* polar orthorhombic (Pca21) ZrO2 with Se on 1.56% of the anion sites, stress-free, Zr32O63Se cell, lowest unconstrained path found for polarization reversal in 32 formula units: PBEsol (remark: not checked against measurements) ferroelectric switching barrier 34.7 meV per formula unit
* hydroxylated α-Al2O3(0001), with 15.3 bridging OH per nm², then modified (added HCl: 0.7 per nm²), recoil ejection of Cl from the surface, kick along the outward normal to the Cl atom, which has no covalent bonds to the surface and is outermost, 1.37 nm² cell at 0 K: PBEsol on r²SCAN geometries (remark: not checked against measurements; it's an ion on the surface but leaves neutral, so this includes moving an electron) unrelaxed binding energy of Cl (cost of removal as a neutral atom, all atoms fixed) 5.69 eV
* the reaction CH3CH2I* → CH3CHI* + H* on Ru(0001) precovered with 4.9 C2H5 per nm², 1.02 nm² cell: optB88-vdW//rev-vdW-DF2 (remark: the same calculation in rev-vdW-DF2 missed its lab check on clean surfaces' barriers; the layer has a lower arrangement that the search missed; the barrier may be too high, as the path starts above the reactants' lowest state; the layer rearranges into a higher form than its reference, and a lower one may exist; the search may have missed a lower arrangement of the layer; a reactant or product has no intact minimum; the clean surface's value is doubtful) ΔETS relative to the clean surface (gas-phase reference for both) 1.74 eV
* monoclinic HfO2 (No. 14), nearest-neighbor S_O–In_Hf pair, charge +1, on the O site with 3 Hf at 2.04 to 2.14 Å: r2SCAN (remark: such values missed their lab check) O 1s binding energy shift relative to defect-free bulk in the initial-state approximation (single atom 2.0 Å from the defect centre) 2.19 eV, initial-state contribution to the O 1s XPS binding-energy shift from the pristine crystal, averaged over 2 atoms 2.4 Å from the defect centre 0.23 eV, O 1s binding energy shift relative to defect-free bulk in the initial-state approximation (single atom 2.6 Å from the defect centre) -0.05 eV, O 1s binding energy shift relative to defect-free bulk in the initial-state approximation (single atom 3.2 Å from the defect centre) 0.30 eV, oxygen 1s initial-state chemical shift in binding energy, referenced to the perfect lattice and averaged over the 2 atoms in the lower-valued of 2 distinct sets lying 3.3 Å from the centre of the defect 0.29 eV, initial-state O 1s core-level shift (CLS, binding-energy scale) from pristine bulk for one atom in the shell 3.3 Å from the defect center, higher in value of the shell's 2 site classes 0.41 eV
* V_N near the Al2SiO5/GaN(0001) interface, 6.2 Å into the GaN from interface 2, the N face, (000-1), of GaN against Al2SiO5, total charge +2, reaction: H in the N vacancy → the vacancy + H on a nearby anion: r²SCAN + transition-state theory with a kT/h prefactor (remark: one path at one site in one model; not checked against measurements) log10 of the forward rate constant (s⁻¹) from the ZPE-corrected barrier at 125 °C -15.7, log10 of the forward rate constant (s⁻¹) from the ZPE-corrected barrier at 400 °C -3.8
* α-cristobalite SiO2(101) surface with 4.9 single silanol groups per nm², band of the antisymmetric deformation of CH3 bonded to Ga (4 modes per cell) at the reacting site after the step Hf-O-H* + GaMe3 → Hf-O-GaMe2* + CH4 (earlier: HfCl4 binds at O-H and loses Cl as HCl, then H2O replaces the grafted group's Cl with OH, releasing HCl (three times)), 1.6 nm² cell: rev-vdW-DF2 (remark: such values missed their lab check in r2SCAN+rVV10; the product may have lower forms) mean harmonic wavenumber weighted by IR intensity 1405 cm^-1
* B1 MgO, Pt_Mg defect, charge 0, spin 1, about Oh symmetry, nucleus: Mg with 6 O at 2.02 to 2.11 Å, 4.25 Å from the atom with the most spin, mean of 6 alike: HSE06 (remark: the isotropic part lacks core polarization) ²⁵Mg principal hyperfine coupling constant of smallest magnitude -2.03 MHz, ²⁵Mg HFC principal component Aii (middle in magnitude) -2.03 MHz, ²⁵Mg principal hyperfine coupling constant of largest magnitude -2.80 MHz
* diamond-cubic Ge, nearest-neighbor F_i–Ga_Ge pair, at the measured lattice, charge 0: r2SCAN (remark: such values missed their lab check; one k-point can split like atoms by about 0.3 eV) Ge 2p binding energy shift relative to defect-free bulk in the initial-state approximation (single atom 2.5 Å from the defect centre) -0.46 eV, Ge 2p binding energy shift relative to defect-free bulk in the initial-state approximation (single atom 2.7 Å from the defect centre) 0.53 eV, initial-state contribution to the Ge 2p XPS binding-energy shift from the pristine crystal, averaged over 2 atoms 2.8 Å from the defect centre -0.39 eV, initial-state contribution to the Ge 2p XPS binding-energy shift from the pristine crystal, averaged over 4 atoms 3.8 Å from the defect centre -0.01 eV, Ge 2p binding energy shift relative to defect-free bulk in the initial-state approximation (single atom 4.0 Å from the defect centre) 0.07 eV, initial-state Ge 2p core-level binding-energy shift relative to the perfect crystal (single atom 4.3 Å from the defect center, lower value of the 2 inequivalent sites at that distance) -0.16 eV